{"compound": "monoclinic zirconium oxide", "space_group": "P2_1/c", "system": "niobium-silicon pair (Nb_{Zr}–Si_{Zr}), charge -1, spin 1, about C1 symmetry, nucleus: O with 2 Zr at 2.04 to 2.12 Å and 1 Nb at 2.18 Å, 2.18 Å from the atom with the most spin", "method": "PBEsol on HSE06 geometries", "¹⁷O isotropic hyperfine coupling constant [MHz]": 1.42, "uniaxial hyperfine constant b of the oxygen-17 nucleus (A∥ = a + 2b) [MHz]": 1.74, "CQ(¹⁷O) [MHz]": 1.13, "site spin magnetisation (Voronoi-cell integration) [electrons]": 0.054}
{"compound": "alpha-Al2O3", "space_group": "R-3c", "system": "Ca on Al's site next to Si on Al's site, charge +2, spin 1, about C1 symmetry, nucleus: O with 3 Al at 1.86 to 1.93 Å and 1 Ca at 2.14 Å, 2.15 Å from the atom with the most spin", "method": "PBEsol on HSE06 geometries", "¹⁷O isotropic hyperfine coupling constant [MHz]": -21.6, "uniaxial hyperfine constant b of the oxygen-17 nucleus (A∥ = a + 2b) [MHz]": -27.2, "CQ(¹⁷O) [MHz]": -4.36, "site spin magnetisation (Voronoi-cell integration) [electrons]": 0.337}
{"compound": "β-gallia", "space_group": "C2/m", "system": "hafnium-lithium pair (Hf_{Ga}–Li_{Ga}), charge 0, spin 1/2, on the Ga site with 6 O at a mean 2.00 Å and the Ga site with 6 O at a mean 2.00 Å, about C1 symmetry, nucleus: O with 2 Ga at 1.90 to 2.06 Å and 1 Li at 2.13 Å, with the most spin", "method": "DD-PBE0 on HSE06 geometries", "¹⁷O isotropic hyperfine coupling constant [MHz]": -52.0, "uniaxial hyperfine constant b of the oxygen-17 nucleus (A∥ = a + 2b) [MHz]": -133, "CQ(¹⁷O) [MHz]": -14.6, "site spin magnetisation (Voronoi-cell integration) [electrons]": 0.904}
{"compound": "monoclinic hafnium dioxide", "space_group": "P2_1/c", "system": "nitrogen-niobium pair (N_{O}–Nb_{Hf}), charge +1, spin 1/2, on the O site with 3 Hf at a mean 2.08 Å, about C1 symmetry, nucleus: O with 3 Hf at 2.17 to 2.27 Å and 1 Nb at 2.20 Å, 2.85 Å from the atom with the most spin", "method": "DD-PBE0 on HSE06 geometries", "remark": "this charge is never the stable one", "¹⁷O isotropic hyperfine coupling constant [MHz]": -7.67, "uniaxial hyperfine constant b of the oxygen-17 nucleus (A∥ = a + 2b) [MHz]": -3.92, "CQ(¹⁷O) [MHz]": -1.69, "site spin magnetisation (Voronoi-cell integration) [electrons]": 0.023}
{"compound": "ordered Hf0.5Zr0.5O2", "space_group": "Pc", "system": "magnesium-titanium pair (Mg_{Hf}–Ti_{Hf}), polar orthorhombic phase, Hf and Zr in alternate (001) planes, charge -1, spin 1/2, about C1 symmetry, nucleus: O with 1 Ti at 1.78 Å, 1 Zr at 2.22 Å and 1 Mg at 2.34 Å, 2.71 Å from the atom with the most spin", "method": "HSE06 hybrid DFT", "remark": "this charge is never the stable one", "¹⁷O isotropic hyperfine coupling constant [MHz]": -5.12, "uniaxial hyperfine constant b of the oxygen-17 nucleus (A∥ = a + 2b) [MHz]": -4.33, "CQ(¹⁷O) [MHz]": -0.92, "asymmetry parameter of the electric-field-gradient (EFG) tensor": 0.81, "site spin magnetisation (Voronoi-cell integration) [electrons]": 0.023, "atomic s spin population ρs (PAW sphere) [electrons]": 0.001}